r2SCAN+rVV10 predicts that a (100)-oriented H5 N8 O2 Re3 W2 surface (Cm, No. 8) (remark: may be polar) has a surface energy of 5.26 J/m2.

DFT (r2SCAN) predicts that a (001)-oriented La1 Mg1 O6 Sr1 Ta1 surface (P2₁, No. 4) has an ionization potential of 4.63 eV.

DFT (r2SCAN) gives F6 Pd1 Sn1 (R3̄, No. 148) a calculated band gap of 2.43 eV.

hybrid DFT (HSE06) predicts that O4 Rb4 Sr1 (Cccm, No. 66) has a magnetic moment of 0.00 μB/atom.